First-principles data

Compound  Case  Theory  Remark  Arrhenius activation energy of the reaction from the adsorbed state at 250 °C [eV]  log10 of the rate constant from the adsorbed state in s⁻¹ at 250 °C  log10(k_rev/s⁻¹) at 250 °C  log10 of the one-way (forward) rate per site in s⁻¹ at 250 °C, with no reverse reaction
SiOCH model surface of methylated a-SiO2 (2.8 Si-CH3/nm², 1.4 OH/nm²)  reaction O-H* + Ru(tmm)(CO)3 → O-Ru(CO)3(tmm·H)* (Ru(tmm)(CO)3 = tricarbonyl(trimethylenemethane)ruthenium) at a full inhibitor layer of butyltrihydroxysilane (bound by Si(nBu)(OH)3 → SiC4H11O3* + H*; 2.8 per nm²), less one molecule per cell,, A = 1.45 nm², P = 10 Pa  transition-state theory on HSE06-D3(BJ)//r2SCAN+rVV10  not checked against measurements; a higher saddle may lie on the way; a surface atom is drawn up, over an unknown barrier; an unconfirmed saddle; one patch of a glass that a learned potential made; the slab may have a lower form; with estimated vibrations  1.89  -5.2  1.4  -11.8